Compound	Symmetry	System	Theory	a-axis lattice constant [Å]	Lattice parameter b [Å]	Unit cell dimension c [Å]	⟨d⟩ from the doped site to its 12 NNs [Å]	Relative change in volume per atom [%]
Ag5Cu3	Pmm2	Mn substituting for Cu (site 2 of 2), 1 in 12	GGA-PBEsol	2.816	5.672	7.419	2.710	0.617